| compound | system | method | ⟨d(H–Mo)⟩ over 2 Mo neighbors of the defect H [angstrom] |
|---|---|---|---|
| 2H-molybdenum disulphide | tantalum-on-molybdenum substitution next to interstitial hydrogen, 2H polytype, at the measured lattice, charge 0, C2v symmetry | HSE06 | 1.829 |